First-principles data

When Pb₃Sb₂Te₂S₄ (R-3m, no. 166) is calculated with r2SCAN+rVV10, the wavenumber of the softest optical phonon is 22 cm⁻¹ and the maximum zone-center phonon frequency with LO-TO splitting is 241 cm⁻¹.
When FeTeS (P2₁3, no. 198) is calculated with r2SCAN, the volume is 16.7 A^3/atom.
We ran r2SCAN on ordered Ba₁.₅Ca₀.₅Pt (R3m, no. 160) and found that its volume is 41.9 A^3/atom.
When Sr₂ReO₃N (Immm, no. 71) is calculated with r2SCAN, for the best-conducting or the mean polarisation, the lowest plasmon energy for the most conductive or the average polarisation is 2.18 eV.
When Tl₂BiF₅ (Amm2, no. 38) is calculated with HSE06, the calculated energy band gap is 3.70 eV.
When Li₂Cd₂Zn (R-3m, no. 166) (wavelength: 250, thickness: 10) is calculated with PBEsol, from the optical spectrum, the free-carrier plasma energy is 7.37 eV.
We ran HSE06 on LiBiOI₂ (P4/nmm, no. 129) and found that its calculated Eg^dir is 1.96 eV.
When SiCH₂Br₂ (C2/m, no. 12) is calculated with r2SCAN+rVV10, the volume is 19.6 A^3/atom.
When Ba₃InSe₄Cl (I4/mcm, no. 140) is calculated with r2SCAN, of the electrons alone, the optical anisotropy Δn is 0.105 and the refractive index is 2.283.
When sulphuryl chloride (Fdd2, no. 43) is calculated with HSE06, the calculated Eg^dir is 5.22 eV.
We ran r2SCAN on ScRhPdSn₂ (P3m1, no. 156) and found that its formation energy is -0.71 eV atom⁻¹.
When zinc orthotitanate (Cc, no. 9) is calculated with HSE06, the calculated energy band gap is 3.54 eV. Experimentally, Zn2TiO4 (cubic inverse spinel, Fd-3m) has an optical gap of 3.44 eV (direct Tauc plot, phase assigned within multiphase powder, diffuse reflectance Tauc plot).
We ran HSE06 on calcium sulphate (I222, no. 23) and found that its calculated Eg^dir is 7.79 eV.
When BaSn₃ (P6₃/mmc, no. 194) is calculated with PBEsol, the electron-phonon resistivity at room temperature along the direction of highest conductivity is 14.13 micro-ohm cm, the maximum-to-minimum directional resistivity ratio is 5.70, the ρph(77 K) from Ziman's resistivity formula is 6.97 micro-ohm cm, the temperature coefficient of the phonon-limited resistivity at room temperature is 0.34 % per K, the Drude transport lifetime τtr at room temperature is 5.9 fs and the PBEsol plasma energy is 5.16 eV.
We ran r2SCAN on Ti2MoGa (Cmcm) and found that its density is 6.96 g cm⁻³, its decomposition energy ΔEd (compound minus competing phases) is -44 meV per atom, its energy of cohesion is 4.89 eV atom⁻¹ and its Fermi-level density of states is 0.88 per eV per atom.
We ran r2SCAN+rVV10 on AgScS₂ (R-3m, no. 166) and found that its volume is 19.2 A^3/atom.